diffusion of the Ti vacancy along the Σ3 (111)[1-10] symmetric tilt grain boundary in rock-salt TiN by PBEsol (remark: not checked against measurements) => defect formation energy at the boundary minus that of the same defect in bulk TiN 0.07 eV